DFT results

When monoclinic CaO$_{2}$ [C2/c] is calculated with DFT (LDA) (remark: doubtful), the conduction-band effective mass is 0.92 m_e. We ran r2SCAN+SOC on tetragonal CaGeTe$_{2}$ [P4/mmm] and found that its conduction-band effective mass is 0.08 m_e. When AgScTeS [I212121] is calculated with DFT (r2SCAN), the conduction-band effective mass is 0.74 m_e. When tetragonal ZnNa$_{2}$SiSe$_{4}$ [I-4] is calculated with DFT (r2SCAN), the conduction-band effective mass is 0.25 m_e. When orthorhombic AlKSeTe [P222$_{1}$] is calculated with DFT (LDA), the conduction-band effective mass is 0.23 m_e. When tetragonal InAg$_{2}$BS$_{4}$ [I-4] is calculated with DFT (PBEsol), the conduction-band effective mass is 0.17 m_e. We ran DFT (r2SCAN) on tetragonal TaAg$_{2}$LiSe$_{4}$ [I-4] ([100] axis strained uniaxially by -1.5%) (remark: doubtful) and found that its conduction-band effective mass is 0.78 m_e. When orthorhombic Cd$_{2}$PbSTe$_{2}$ [Imm2] is calculated with DFT (r2SCAN), the conduction-band effective mass is 0.40 m_e. When monoclinic MoPbBa$_{2}$O$_{6}$ [C2/m] is calculated with DFT (PBEsol) (remark: doubtful), the conduction-band effective mass is 0.53 m_e. We ran SCAN+rVV10 on monoclinic PbGeBr$_{4}$ [P2/m] and found that its conduction-band effective mass is 0.39 m_e. We ran DFT (PBEsol) on monoclinic Al$_{3}$Ga$_{3}$Sb$_{2}$PAs$_{3}$ [Cm] ([100] axis strained uniaxially by +1.5%) and found that its conduction-band effective mass is 0.22 m_e. When triclinic C$_{11}$H$_{12}$FAtN$_{4}$O$_{3}$ [P1] is calculated with optB86b-vdW, the conduction-band effective mass is 2.01 m_e. When monoclinic HgPbCaO$_{2}$Cl$_{2}$ [Cm] is calculated with DFT (r2SCAN), the conduction-band effective mass is 0.71 m_e. When tetragonal Sr$_{4}$TeSe$_{3}$ [P4/mmm] is calculated with DFT (r2SCAN) (remark: doubtful), the conduction-band effective mass is 0.37 m_e. We ran optB88-vdW on trigonal AlRbSe$_{2}$O$_{8}$ [P-3m1] (at p = 8 GPa) and found that its conduction-band effective mass is 0.52 m_e. We ran HSE06+D3(BJ) on C5H5ClIAs [P21/m] and found that its conduction-band effective mass is 1.65 m_e. We ran r2SCAN+D3(BJ) on triclinic C$_{10}$H$_{22}$MgN$_{4}$O$_{16}$P$_{4}$ [P-1] (at p = 4 GPa) (remark: doubtful) and found that its conduction-band effective mass is 6.68 m_e. We ran DFT (r2SCAN) on trigonal Sr$_{6}$SbP$_{5}$ [P31m] (using the Ca$_{6}$SbP$_{5}$ cell parameters) and found that its conduction-band effective mass is 0.32 m_e. We ran hybrid DFT (HSE06) on rhombohedral BiKSTe [R3m] and found that its conduction-band effective mass is 0.19 m_e. When monoclinic HgZnMg$_{2}$SSe$_{3}$ [Pm] (at p = 4 GPa) is calculated with DFT (r2SCAN), the conduction-band effective mass is 0.15 m_e. When monoclinic C$_{8}$H$_{6}$Te$_{2}$ [P2$_{1}$/c] (at p = 1.5 GPa) is calculated with r2SCAN+D3(BJ) (remark: doubtful), the conduction-band effective mass is 1.62 m_e. When monoclinic Be$_{2}$Ge$_{2}$P$_{3}$Sb [C2] is calculated with WC, the conduction-band effective mass is 0.32 m_e. When hexagonal SbF$_{3}$ [P6$_{3}$/mmc] is calculated with DFT (r2SCAN), the conduction-band effective mass is 4.89 m_e. We ran rVV10 on triclinic C$_{6}$H$_{16}$O$_{14}$ [P-1] and found that its conduction-band effective mass is 0.67 m_e. We ran DFT (r2SCAN) on monoclinic BiAs$_{3}$Se$_{6}$ [P2$_{1}$/m] (+0.75% biaxial strain parallel to (001)) and found that its conduction-band effective mass is 0.23 m_e. We ran DFT (PBEsol) on tetragonal SnMg$_{2}$SiAs$_{4}$ [I-4] and found that its conduction-band effective mass is 0.09 m_e. We ran PBEsol+D3(BJ) on triclinic C$_{6}$H$_{17}$AsN$_{2}$O$_{5}$ [P-1] and found that its conduction-band effective mass is 0.89 m_e. When orthorhombic TiPbO$_{3}$ [Amm2] is calculated with DFT (PBEsol), the conduction-band effective mass is 0.82 m_e. When PbZrSe3 [Pnma] is calculated with DFT (PBEsol), the conduction-band effective mass is 0.64 m_e. When trigonal Sn$_{3}$Hf$_{2}$S$_{6}$Se$_{4}$ [P3m1] (at p = 1 GPa) is calculated with r2SCAN+rVV10, the conduction-band effective mass is 0.52 m_e. We ran r2SCAN+D3(BJ) on PoBiBr [P3m1] (+3% uniaxial strain along [11-20], other dimensions held) and found that its conduction-band effective mass is 0.15 m_e. When rhombohedral PbCd$_{3}$S$_{2}$Te$_{2}$ [R3m] is calculated with MS0, the conduction-band effective mass is 0.20 m_e.